crystal	space group	system	theory	remark	result	measured
LiO4Cl	-	sheet	SevenNet-0 (machine-learned potential)	-	average two-dimensional elastic modulus E2D 21.15 N/m	-
ordered Hf0.5Zr0.5NI	-	sheet	PBE0@PBE	doubtful	CBM depth below vacuum 3.25 eV	-
B2 AlNi	-	-1.6% biaxial strain in the (110) plane	EAM (force field)	-	strain energy 6.286 meV/atom; mean in-plane normal stress in the tension-positive convention -5.774 GPa	-
Al3CuIr	P3m1	-	PET-MAD-S 1.6 (machine-learned potential)	-	average volume per atom 15.2 Å³ per atom	-
PtTaSe4	P2/m	-	r²SCAN	-	N(E) within ~0.2 eV of EF 0.511 states/eV per atom	-
wurtzite AlN	-	+2% uniaxial strain along [0001]	BLYP	-	hole conductivity effective mass (directional harmonic mean) 0.762 m_e; strain energy 4.542 meV/atom; axial stress under uniaxial loading (tensile positive) 6.819 GPa	-
MoN	P-62m	-	GGA-PBE	doubtful: it includes the strain energy of another functional's geometry	enthalpy of formation -0.22 eV per atom	MoN (phase not stated): formation enthalpy -0.369 eV/atom
ordered W0.5Mo0.5	Cmme	-1.6% biaxial strain in the (001) plane	GGA-PBE	-	N(E) within ~0.2 eV of EF 0.547 states/eV per atom	-
AlIn2As2Sb	Imm2	-3% uniaxial strain along [001]	r²SCAN+D4	-	theoretical electronic band gap 0.58 eV	-
Ti2NbW3Al10	P4mm	-	PET-MAD-S 1.6 (machine-learned potential)	-	average volume per atom 15.4 Å³ per atom	-
ordered Hg0.5Zn0.5S	P3m1	-	Stillinger-Weber (force field)	-	average volume per atom 22.3 Å³ per atom	-
Cs2PtAuH6	Fm-3m	-	SevenNet-l3i5 (machine-learned potential)	-	K0 15 GPa	-
Al5Co3	Pm	-	PET-OMat-S (machine-learned potential)	-	average volume per atom 12.9 Å³ per atom	-
MnBaSb2	I4/mmm	-	LDA	-	magnetic moment 0.00 μB/atom	-
Ge3Pb2C3	P3m1	-	GGA-PBEsol	-	enthalpy of formation 0.85 eV per atom	-
Ti2Zr3HfN6	P-3m1	+1% uniaxial strain along [11-20]	GGA-PBEsol	-	lattice parameter a 3.142 Å; lattice parameter c 15.29 Å; density 7.978 g/cm^3; average distance from each atom to its closest neighbor 2.191 Å; shortest N–X distance (X in the first shell) 2.145 Å; longest center-to-vertex distance in the N coordination polyhedron 2.285 Å	-
CrVRbO6	Imma	at 6 GPa	LDA	-	longest center-to-vertex distance in the O coordination polyhedron 1.811 Å; volumetric change -3.967 %	-
FePtNi6	P4/mmm	-1% biaxial strain in the (110) plane	GGA-PBEsol	-	N(E) within ~0.2 eV of EF 1.243 states/eV per atom; spin polarization P close to the Fermi level -59.66 %; maximum local spin moment 2.789 μ_B; strain energy 3.250 meV/atom; mean in-plane normal stress in the tension-positive convention -4.527 GPa	-
La2GaInO6	R-3	-	GGA-PBE	without LO-TO splitting	highest phonon wavenumber at q = 0 (without LO–TO splitting) 624 cm⁻¹	-
RhCo	P-6m2	+2% biaxial strain in the (0001) plane, other dimensions held	GGA-PBEsol	-	magnetic moment 1.28 μB/atom	-
MoTiTe4	P-6m2	+1% uniaxial strain along [1-100]	rev-vdW-DF2	-	average transverse strain -0.265 %	-
Fe2Th	Fd-3m	on the lattice of ThOs2	PET-OMat-S (machine-learned potential)	-	longitudinal wave speed cL in a polycrystal 4.284 km s⁻¹; speed of sound (shear waves, polycrystal) 1.509 km s⁻¹; Debye characteristic temperature from elastic data 190.5 K	-
NiAuCo2As2	P-62m	-	GGA-PBE	-	average volume per atom 13.9 Å³ per atom	-
ZnRh2O4	Fd-3m	+1% biaxial strain in the (001) plane	GGA-PBE	-	strain energy 1.479 meV/atom; mean in-plane normal stress in the tension-positive convention 2.264 GPa	-